At the r2SCAN+rVV10 level, the reaction Ru(dmpd)2 → C14H21Ru* + H* (by C-H scission; Ru(dmpd)2 = bis(2,4-dimethylpentadienyl)ruthenium) on bare ruthenium(0001) (1.01 nm² of surface per supercell) (remark: crowded by its periodic images) shows a Bader charge of the reacting Ru atom at the transition state of 0.11 e, a Bader charge of the reacting C atom at the transition state of -0.32 e and a Bader charge of the reacting H atom at the transition state of -0.06 e.

According to HSE06 on r2SCAN geometries, an O atom (bonded to 1 In, 1 Ga and 1 Zn at 1.86 to 2.09 Å) in melt-quenched amorphous InGaZnO<sub>4</sub> (quench rate 270 K/ps) (quenched sample no. 1, free of defects) (remark: such values missed their lab check; a learned potential made the glass) has an oxygen-17 quadrupolar coupling C_Q of 5.55 MHz.

At the transition-state theory on rev-vdW-DF2//r2SCAN+rVV10 level, Mo(CO)6 adsorbed on a full inhibitor layer of butanoic acid (bound by nPrCOOH + OH* → C4H7O2* + H2O; 3.4 per nm²), less one molecule per cell, on OH-terminated amorphous SiO<sub>2</sub> (4.1 OH nm⁻²) (1.45 nm² of surface per supercell) (remark: not checked against measurements; one patch of a glass that a learned potential made; the slab has a lower form; with estimated vibrations) shows an Arrhenius E<sub>a</sub> for molecular desorption at 250 °C of 0.51 eV, a lg(k<sub>des</sub>/s⁻¹), molecular desorption, T = 150 °C of 10.3, a lg(k<sub>des</sub>/s⁻¹), molecular desorption, T = 250 °C of 11.5 and a lg(k<sub>des</sub>/s⁻¹), molecular desorption, T = 350 °C of 12.3.

At the ωB97M-V//r2SCAN+rVV10 level, EtCOOH adsorbed on fluorinated monoclinic HfO2(-111), with 18.3 F per nm² (coverage 0.76 per nm², intact) (remark: not checked against measurements; the surface is metastable, as it has a lower form; a bond of the surface opens) shows an adsorption energy (negative if bound) of -1.56 eV.